Na2AgZnF6 (P21/c) by r²SCAN → magnetic moment 0.00 Bohr magnetons per atom
monoclinic MgFe$_{2}$Mo$_{2}$O$_{8}$Cl$_{2}$ (#12) by r2SCAN+U → magnetic moment 0.00 Bohr magnetons per atom
Ru2VGa (Fm-3m) by r²SCAN → magnetic moment 0.00 Bohr magnetons per atom
PdBrCl (P-1) by r²SCAN → magnetic moment 0.00 Bohr magnetons per atom
tetragonal ThUF$_{9}$ (#89) by r²SCAN (remark: the magnetic order is undecided) → magnetic moment 0.09 Bohr magnetons per atom
LiEu2Ir (Fm-3m) by r²SCAN → magnetic moment 3.50 Bohr magnetons per atom
rhombohedral Li$_{2}$AuCl (#166) by r²SCAN → magnetic moment 0.00 Bohr magnetons per atom
Ca2AlCl7 (C2) by r²SCAN → magnetic moment 0.00 Bohr magnetons per atom
tetragonal Sc$_{2}$Mg$_{2}$Ru (#139) by r²SCAN → magnetic moment 0.00 Bohr magnetons per atom
L21 Fe2CrGa (Fm-3m) by PBEsol → magnetic moment 0.25 Bohr magnetons per atom; vs experiment: saturation moment per atom = 0.65 μB (L2_1)
Sc2TaReC4 (Immm) by PBE → magnetic moment 0.00 Bohr magnetons per atom
orthorhombic BaSr$_{2}$Cl$_{6}$ (#71) by r2SCAN+rVV10 → magnetic moment 0.00 Bohr magnetons per atom